DFT results

According to GGA-PBE, Co<sub>2</sub>Fe<sub>2</sub>Pt<sub>3</sub> in I4mm has a net magnetic moment μ of 1.46 μB per atom.

According to optB86b-vdW, Fe<sub>2</sub>PdPt in P4/mmm ((100) biaxial strain, ε<sub>∥</sub> = -3%, ε<sub>⊥</sub> = 0) has a net magnetic moment μ of 1.59 μB per atom.

At the rev-vdW-DF2 level, CrAlO2Cl2 in Pmm2 shows a net magnetic moment μ of 0.50 μB per atom.

According to LDA, CrFePtPd in Pmm2 (+3.38% shear strain between [001] and [010]) has a net magnetic moment μ of 0.00 μB per atom.

At the GGA-PBE level, S<sub>7</sub>Sn<sub>3</sub>TeV in R3m shows a net magnetic moment μ of 0.08 μB per atom.

According to GGA-PBE, FeNiP in Pm (-2% isotropic strain within the (010) plane) has a net magnetic moment μ of 0.36 μB per atom.

According to GGA-PBEsol, Mn<sub>2</sub>Ti<sub>2</sub>VZn<sub>3</sub> in Amm2 (+1% isotropic strain within the (001) plane) (remark: doubtful) has a net magnetic moment μ of 0.43 μB per atom.

According to GGA-PBE, CoGaRe<sub>2</sub> in Fm-3m (in the Fe<sub>2</sub>CoGa lattice) has a net magnetic moment μ of 0.22 μB per atom.